Calculated properties

Calculations on the GaAsSb (Sb fraction 0.9375)/AlGaSb (Al fraction 0.875) heterojunction, (110) orientation, at the in-plane lattice constant of AlSb with HSE06 with spin–orbit coupling yield a ΔEc (second layer relative to the first layer) of 0.732 eV, a ΔEv (first layer relative to the second layer) of 0.422 eV, a calculated bandgap of the first layer of 0.313 eV and a calculated bandgap of the second layer of 1.467 eV. Calculations on Al0.3125Ga0.6875As0.0625Sb0.9375/InAs0.25P0.75 on InP(001) with HSE06 with spin–orbit coupling yield a ΔEc (second layer relative to the first layer) of -0.726 eV, a ΔEv (first layer relative to the second layer) of 0.940 eV, a calculated bandgap of the first layer of 0.880 eV and a calculated bandgap of the second layer of 1.094 eV. Calculations on the LaAl0.25Sc0.75O3/K0.5Ag0.5NbO3 heterojunction, (001) orientation, at the in-plane lattice constant of LaAl0.25Sc0.75O3 with a dielectric-dependent hybrid with spin–orbit coupling (remark: this method failed a lab check: barrier for electrons) yield a ΔEc (second layer relative to the first layer) of -3.174 eV. Calculations on the InGaSb (In fraction 0.5)/InAlSb (In fraction 0.1875) heterojunction, (001) orientation, at the in-plane lattice constant of In0.1875Al0.8125Sb with HSE06 with spin–orbit coupling yield a ΔEc (second layer relative to the first layer) of 0.762 eV, a ΔEv (first layer relative to the second layer) of 0.439 eV, a calculated bandgap of the first layer of 0.281 eV and a calculated bandgap of the second layer of 1.482 eV. With HSE06 with spin–orbit coupling, we obtain for InP/In0.4375Al0.4375Ga0.125As on InP(001) a ΔEc (second layer relative to the first layer) of 0.147 eV, a ΔEv (first layer relative to the second layer) of -0.238 eV, a calculated bandgap of the first layer of 1.384 eV and a calculated bandgap of the second layer of 1.293 eV. With HSE06 with spin–orbit coupling, we obtain for the CdMgS (Cd fraction 0.25)/HgZnSe (Hg fraction 0.125) heterojunction, (001) orientation, at the in-plane lattice constant of GaAs a ΔEc (second layer relative to the first layer) of -0.465 eV, a ΔEv (first layer relative to the second layer) of -1.393 eV, a calculated bandgap of the first layer of 3.705 eV and a calculated bandgap of the second layer of 1.847 eV. Calculations on In0.375Ga0.625P/In0.5625Al0.4375P on GaAs(001) with HSE06 with spin–orbit coupling yield a ΔEc (second layer relative to the first layer) of 0.003 eV, a ΔEv (first layer relative to the second layer) of 0.249 eV, a calculated bandgap of the first layer of 1.951 eV and a calculated bandgap of the second layer of 2.203 eV. With HSE06 with spin–orbit coupling, we obtain for the AlGaAs (Al fraction 0.375)/GaAs heterojunction, (001) orientation, at the in-plane lattice constant of GaAs a ΔEc (second layer relative to the first layer) of -0.292 eV, a ΔEv (first layer relative to the second layer) of -0.216 eV, a calculated bandgap of the first layer of 1.812 eV and a calculated bandgap of the second layer of 1.304 eV. Calculations on the Ba0.5Sr0.5Hf0.5Sn0.5O3/Sr0.5Pb0.5SnO3 heterojunction, (001) orientation, at the in-plane lattice constant of Ba0.5Sr0.5Hf0.5Sn0.5O3 with a dielectric-dependent hybrid with spin–orbit coupling (remark: this method failed a lab check: barrier for electrons) yield a ΔEc (second layer relative to the first layer) of -2.493 eV. Calculations on In0.4375Ga0.5625As0.75Sb0.25/In0.375Al0.0625Ga0.5625As0.5625Sb0.4375 on InP(001) with HSE06 with spin–orbit coupling yield a ΔEc (second layer relative to the first layer) of 0.213 eV, a ΔEv (first layer relative to the second layer) of -0.125 eV, a calculated bandgap of the first layer of 0.437 eV and a calculated bandgap of the second layer of 0.525 eV. With HSE06 with spin–orbit coupling, we obtain for Ge0.90625Sn0.09375/MgS on GaAs(110) (remark: this method failed a lab check: barrier for electrons) a ΔEc (second layer relative to the first layer) of 0.655 eV. With HSE06 with spin–orbit coupling, we obtain for the HgCdTe (Hg fraction 0.5)/CdSeTe (Te fraction 0.875) heterojunction, (001) orientation, at the in-plane lattice constant of Hg0.5Cd0.5Te a ΔEc (second layer relative to the first layer) of 0.443 eV, a ΔEv (first layer relative to the second layer) of 0.269 eV, a calculated bandgap of the first layer of 0.426 eV and a calculated bandgap of the second layer of 1.138 eV. Calculations on the Zn0.375Cd0.1875Mg0.4375Se/Zn0.8125Mg0.1875Se0.8125Te0.1875 heterojunction, (001) orientation, at the in-plane lattice constant of GaAs with HSE06 with spin–orbit coupling yield a ΔEc (second layer relative to the first layer) of 0.188 eV, a ΔEv (first layer relative to the second layer) of -0.524 eV, a calculated bandgap of the first layer of 2.515 eV and a calculated bandgap of the second layer of 2.179 eV. With HSE06 with spin–orbit coupling, we obtain for Al0.5Ga0.5N/Al0.6875Ga0.3125N on AlN(0001) a ΔEc (second layer relative to the first layer) of 0.282 eV, a calculated bandgap of the first layer of 4.367 eV and a calculated bandgap of the second layer of 4.797 eV. Calculations on the Ge/SiGe (Ge fraction 0.75) heterojunction, (001) orientation, at the in-plane lattice constant of Si0.25Ge0.75 with HSE06 with spin–orbit coupling yield a ΔEc (second layer relative to the first layer) of -0.033 eV, a ΔEv (first layer relative to the second layer) of 0.254 eV, a calculated bandgap of the first layer of 0.704 eV and a calculated bandgap of the second layer of 0.925 eV. With HSE06 with spin–orbit coupling, we obtain for the In0.5625Al0.4375As0.625P0.375/In0.875Ga0.125As0.6875P0.3125 heterojunction, (001) orientation, at the in-plane lattice constant of InP a ΔEc (second layer relative to the first layer) of -0.609 eV, a ΔEv (first layer relative to the second layer) of -0.294 eV, a calculated bandgap of the first layer of 1.572 eV and a calculated bandgap of the second layer of 0.668 eV.